Computed values

formula & symmetry & system & method & remark & result \\
\hline
alpha-Al2O3 & R-3c & N on O's site next to interstitial H, charge +1, C1 symmetry, atom: the defect's N, with 1 H and 4 Al as neighbours & DFT (r2SCAN) & - & largest eigenvalue of the on-site force-constant matrix (all other atoms held fixed) 41.1 eV/Å²; self-force constant along the middle principal axis with the rest of the lattice frozen 21.1 eV/Å²; lowest eigenvalue of the single-atom Hessian (all other atoms frozen) 11.1 eV/Å² \\
wurtzite zinc monoxide & #186 & complex formed by Ag incorporated on the Zn sublattice and S incorporated on the O sublattice, charge +3, atom: O with 1 S at 1.62 Å and 1 Zn at 2.14 Å, 1.6 Å from the defect & r²SCAN ΔSCF & such values missed their lab check; less sure, as charge may have moved towards the hole & O 1s core-electron binding energy shift (ΔCEBE) relative to the pristine lattice 3.00 eV; final-state contribution to the O 1s core-level shift relative to the perfect crystal -0.07 eV \\
aqueous-phase reaction between SiH(NH2)2(SiH3) and H2O forming SiH(OH)(NH2)2 and SiH4 & - & non-ionized species at 1 mol·L⁻¹ in pure water, solvent not modeled explicitly & ωB97M-V/C-PCM//B3LYP-D4 & checked against only a few measurements & ΔG of reaction (25 °C) -129.6 kJ/mol \\
the gas-phase dissociative ionization e⁻ + 1-C4F8 → C2F5 + C2F3⁺ + 2 e⁻ & - & parent molecule: octafluoro-1-butene & PBE0-D3(BJ)//ωB97X-D3(BJ) & a ground state's spin is unsure & thermochemical threshold at 0 K 14.19 eV \\
wurtzite gallium mononitride & - & As incorporated on the Ga sublattice, defect charge +2, conc. 1E20 cm-3, w/o free-carrier scattering, directional avg. & PBEsol (partly with r²SCAN force constants) + T-matrix and Boltzmann transport & the same calculation in r2SCAN missed its lab check on dopants that give free carriers & lattice thermal conductivity at 300 K with defect scattering from the mass difference only 222 W m⁻¹ K⁻¹ \\
aqueous [Zr(HPO4)(H2PO4)(OH)(H2O)4] & - & pentagonal bipyramidal, singlet, ligand bound by 2 phosphoryl O, protonated at phosphoryl O ×3; ligand, in any protonation state: phosphate & ωB97M-V/SMD//B3LYP-D4 with no outer waters & - & intrinsic atomic orbital (IAO) charge of the Zr atom 1.76 e; net charge on the H2PO4 ligand from IAO population analysis -0.63 e; net charge on the HPO4 ligand from IAO population analysis -1.43 e; IAO partial charge of the OH ligand -0.37 e; average intrinsic atomic orbital (IAO) charge per coordinated water molecule 0.17 e; q_IAO(most positive H) 0.446 e \\
TiN(100) (clean surface) & - & reaction [CH3O]* + Ru(PhEt)(Et-chd) → [CH3O]Ru(PhEt)* + Et-chd (Ru(PhEt)(Et-chd) = (1-ethyl-1,4-cyclohexadiene)(ethylbenzene)ruthenium) at a full inhibitor layer of trimethoxy(propyl)silane (bound by Si(nPr)(OMe)3 → SiC5H13O2* + CH3O*; 1.7 per nm²), less one molecule per cell,, 1.78 nm² supercell, gas pressure 10 Pa & transition-state theory on rev-vdW-DF2//r²SCAN+rVV10 & not checked against measurements; a spectator ligand has slipped on or left its metal; from a constrained structure, not a true saddle; with estimated vibrations & decadic logarithm of the rate coefficient in s⁻¹ for reaction out of the adsorbed state at 250 °C -13.5 \\
HfO2 (polar orthorhombic Pca2₁) doped with Be on 3.12% of the cation sublattice and charge-balanced by vacancies on 1.56% of O sites & - & single-domain (111) epitaxial film at 0% in-plane biaxial strain, single Hf31BeO63 SQS, 1 ∥ long axis, 3 ∥ polarization defined relative to the fluorite phase & DFT (PBEsol) & not checked against measurements & stiffness coefficient C44 86 GPa; stiffness coefficient C55 83 GPa; stiffness coefficient C66 121 GPa \\
short-circuited HfN(111)/AlN(0001)/HfN(111) capacitor with a wurtzite film and N-terminated electrodes & - & sharp-interface monodomain model, 8 cation planes, HfN (NaCl prototype, Fm-3m) strained to the film's in-plane cell & TASK on r²SCAN+rVV10 geometries & not checked against measurements & out-of-plane internal field E_int in the film (positive if parallel to the polarization) 10.1 MV/cm \\
hexagonal cadmium(II) selenide & - & Cl at an interstitial site & hybrid DFT (HSE06) & - & minimum Cl–Cd interatomic distance in charge state -1 2.68 Å \\
In-Ga-O in the amorphous phase (In:Ga at. ratio 1:1) & - & Ga atom (neighbours O at 1.83, 1.85, 1.86 and 1.87 Å; nearest metal Ga at 2.94 Å), pristine structure from quench run 4 & LAK ΔSCF on r²SCAN geometries & not checked against measurements; a learned potential made the glass & Ga 2p XPS binding energy shift vs. the mean over Ga atoms in the defect-free film 0.21 eV \\
gas-phase reaction B(OiPr)3 → B(OH)(OiPr)2 + propene & - & - & PBE0-D3(BJ) & - & magnitude of the imaginary frequency at the transition state 1544 cm⁻¹; internuclear distance of the partially broken C-H bond in the activated complex 1.291 Å; internuclear distance of the partially broken O-C bond in the activated complex 2.088 Å; transition-state O-H bond length (bond being formed) 1.365 Å \\
an adlayer of atomic N on N-terminated ε-TaN(10-11) & - & 1.12 nm² cell & optB88-vdW//rev-vdW-DF2 & not checked against measurements; the surface itself rearranges & mean reaction energy per adsorbate for forming the adlayer from N2(g), at 7.1 nm⁻² -0.55 eV; mean reaction energy per adsorbate for forming the adlayer from N2(g), at 10.7 nm⁻² 0.13 eV \\
AlMe3 adsorbed on a free monolayer of WS2 & - & coverage 0.72 per nm², intact & RPA+rSE@PBEsol//r²SCAN+rVV10 & not checked against measurements; counts from the monomer, though the vapour can be largely dimers & binding energy to the surface (negative if bound) -0.53 eV \\
polar orthorhombic (Pca21) HfO2 with Sn on 25% of the cation sites & - & stress-free, one quasi-random Hf24Sn8O64 cell, uniform polarization reversal through the tetragonal structure & r²SCAN+rVV10 & the tetragonal structure is distorted & mean anion displacement between the two polarization states, relative to the cations 0.492 Å; path-averaged effective charge of an anion -1.89 e \\
Cr in place of Al at the 180° domain wall on (11-20) in wurtzite AlN & - & the armchair inversion boundary, charge 0, one defect per 107 Å² of wall & PBEsol on r²SCAN+rVV10 geometries & not checked against measurements & binding energy of the defect to the domain wall, positive for attraction 0.226 eV; absolute difference in defect energy between the two domains 0.001 eV \\
the reaction Ru(hfac)2* → Ru(CF3C(O)CC(CF3)O)(hfac)* + H* on Ru(0001) & - & hfac: hexafluoroacetylacetonate & rev-vdW-DF2 & - & carbon-hydrogen distance in the activated complex (bond being broken) 1.62 Å; imaginary frequency of the transition state (magnitude, rigid slab) 925 cm⁻¹; net QTAIM charge on the adsorbate in the transition state -1.87 e; ZPE(TS) − ZPE(reactant state) -0.18 eV \\
amorphous In-Ga-Zn oxide (In:Ga:Zn = 4:2:3) & - & O atom (bonded to 3 In and 1 Zn; 2.90 Å from the defect) at an O vacancy holding one H (charge +1; as H on metal; the missing O was bonded to 1 In, 1 Ga and 2 Zn; nearest metals Zn at 1.8 Å, Zn at 2.1 Å, In at 2.5 Å, Ga at 2.9 Å and Zn at 3.4 Å) & DFT (r2SCAN) & such values missed their lab check; a learned potential made the glass & C_Q (e²qQ/h) of ¹⁷O 3.16 MHz; ηQ 0.59 \\
dissociation of adsorbed SiCl4 into adsorbed SiCl3 and Cl on N-covered, Si-terminated tetragonal MoSi2(112) (7.3 N nm⁻²) & - & A = 1.24 nm² & harmonic transition-state theory on optB88-vdW//rev-vdW-DF2 & the same calculation in rev-vdW-DF2 missed its lab check on clean surfaces' barriers; the layer has a lower arrangement that the search missed; the surface itself rearranges; may include a further rebuilding of the surface & log10(sr) at 300 °C, with sr the reactive sticking coefficient without blocking by the layer -4.3 \\
hydrogenated amorphous silicon carbonitride (a-SiCN:H, 39 at.% H, Si36N22C28H54 cell) & - & reaction Si-CH3 + HBr → Si-Br + CH4 of one molecule with one Si-CH3 bond, attack on Si (linked to 1 H, 3 C) with C leaving (linked to 3 H, 1 Si, at 105°/113°/114° to the breaking bond), for one representative linkage of 1.87 Å & rev-vdW-DF2 on r²SCAN+rVV10 geometries & not checked against measurements; the glass is a bond-switching model & E(pre-reaction complex) − E(empty glass) − E(free molecule) -0.09 eV \\
gaseous BMeCl2 & - & name: dichloro(methyl)borane & ωB97X-D3(BJ) & - & zero-point energy 1.179 eV; smallest harmonic wavenumber 37 cm⁻¹; highest harmonic frequency 3169 cm⁻¹ \\
gas-phase reaction B(OiPr)3 + H2S → B(OiPr)2(SH) + iPrOH & - & - & ωB97M-V//PBE0-D3(BJ) & not checked against measurements & ΔH_rxn at 298 K 72.0 kJ/mol; G(products) − G(reactants) at 298 K and 1 bar 60 kJ/mol; G(products) − G(reactants) at 500 K and 1 bar 50 kJ/mol; G(products) − G(reactants) at 700 K and 1 bar 39 kJ/mol \\
gas-phase reaction AuMe(vtms) → AuMe + SiMe3(vinyl) & - & vtms: vinyltrimethylsilane & a collision-limit estimate on ωB97M-V//PBE0-D3(BJ) & not checked against measurements & log10 k∞ (s⁻¹), upper bound, 200 °C 3.6; log10 k∞ (s⁻¹), upper bound, 300 °C 6.1; log10 k∞ (s⁻¹), upper bound, 400 °C 7.9 \\
polar Pca2₁ phase of Hf0.5Zr0.5O2 with 6.25 cat.% Ce & - & ε = +2% (biaxial), (111) film, Hf15Zr15Ce2O64 SQS supercell, uniform P reversal, spacer and polar layers trading places & HSE06 on r²SCAN+rVV10 geometries & not checked against measurements; may be too low, as this method's own top may lie elsewhere; another path to the same state is lower & polarization switching barrier 24.5 meV per formula unit \\
a-InGaZnO4 cooled at a rate of 3 × 10¹² K/s & - & O atom (bonded to 2 Ga and 1 Zn; 3.79 Å from the defect) at an O vacancy holding one H (charge -1; as H on metal; the missing O was bonded to 3 In; nearest metals In at 1.9 Å, In at 1.9 Å, In at 2.0 Å, Zn at 2.9 Å and Ga at 3.5 Å) & HSE06 on r²SCAN geometries & such values missed their lab check; a learned potential made the glass; metals trap two of the electrons, and in HSE06 such forms are almost never as stable as charge +1; includes a lasting rearrangement of the glass & C_Q (e²qQ/h) of ¹⁷O 3.24 MHz \\
a-InGaZnO (In:Ga:Zn = 5:1:6) & - & O atom (neighbours Zn at 2.01 Å (which has 4 O), Zn at 2.04 Å (4 O), Zn at 2.06 Å (4 O), In at 2.08 Å (4 O); 2.42 Å from the defect) at an O vacancy holding one H (charge +1; as H on metal; the missing O was bonded to 2 In and 2 Zn; nearest metals Zn at 2.0 Å, In at 2.3 Å, Zn at 2.4 Å, In at 2.5 Å and Zn at 2.9 Å) & LAK on r²SCAN geometries & such values missed their lab check; a learned potential made the glass; the sign means little, as η is near 1 & C_Q (e²qQ/h) of ¹⁷O -2.59 MHz; ηQ 0.94 \\
loss of Cl⁻ from W(CF3)Cl5 on gas-phase electron attachment to leave neutral W(CF3)Cl4 & - & - & PBE0-D3(BJ)//ωB97X-D3(BJ) & not checked against measurements & thermochemical threshold at 0 K -1.30 eV \\
Si0.5Ge0.5(100)-(2×1) with one H per dimer atom & - & etch step (*Ge)2(*SiH)GeF + HF(g) → (*Ge)(*SiH)GeF2 + *GeH (HF breaking the Ge-Ge back bond), cell area 1.22 nm² & rev-vdW-DF2//r²SCAN+rVV10 & r2SCAN+rVV10 missed its lab check on barriers; one random arrangement of the alloy & Ea from the adsorbed state 1.62 eV; ETS − E_separated reactants 1.12 eV; Ea,rev 1.11 eV \\
HfSiO4 (hafnium(IV) silicate) & #141 & complex formed by a vacancy on the O sublattice and H at an interstitial site, charge 0, spin 1/2, about Cs symmetry, nucleus: Hf with 7 O at 2.12 to 2.25 Å, with the most spin & PBEsol on HSE06 geometries & hardly checked against measurements for such a metal; this charge is never the stable one; the orbital term is left out, and may be large; the isotropic part lacks core polarization & isotropic component of the ¹⁷⁷Hf hyperfine tensor 72.4 MHz; ¹⁷⁷Hf dipolar HFC A_dip (A∥ = A_iso + 2A_dip) 10.4 MHz \\
CO2 adsorbed on hydroxylated hexagonal La2O3(0001) with 10.0 OH per nm² & - & molecular adsorption, coverage 0.83 nm⁻² & rev-vdW-DF2//r²SCAN+rVV10 & not checked against measurements; one of several forms of this termination; the surface is metastable, as it has a lower form; a bond of the surface opens & binding energy to the surface (negative if bound) -1.25 eV \\
clean W(110) surface & - & reaction HfCl4 → HfCl3* + Cl* at a full inhibitor layer of 3-hexyne (bound by hexyne → C6H9* + ½ H2; 3.4 per nm²), 1.48 nm² supercell, gas pressure 10 Pa & transition-state theory on rev-vdW-DF2//r²SCAN+rVV10 & not checked against measurements; the product can fall back, so it assumes a further step that takes 1 s; the top may be a constrained point on the way into the layer; with estimated vibrations & log10 of the net rate per site in s⁻¹ at 150 °C, ignoring competing reactions -25.5; log10 of the net rate per site in s⁻¹ at 250 °C, ignoring competing reactions -23.3; log10 of the net rate per site in s⁻¹ at 350 °C, ignoring competing reactions -21.8 \\
reaction IrOCl4(g) + e⁻ → IrCl4⁻(g) + O(g) & - & - & PBE0-D3(BJ)//ωB97X-D3(BJ) & not checked against measurements & thermochemical threshold at 0 K -1.49 eV \\